First-principles data

At the PBEsol + dilute-defect thermodynamics level, a Si monovacancy in Mo<sub>5</sub>Si<sub>3</sub> [#140] (Wyckoff position 4a of Si) (remark: not checked against measurements) shows a low-temperature effective formation energy at exact stoichiometry of 1.64 eV.
According to r2SCAN + dilute-defect thermodynamics, an Al monovacancy in Al<sub>6</sub>Re [#63] (Al(8f)) (remark: not checked against measurements) has a low-temperature effective formation energy at exact stoichiometry of 1.23 eV.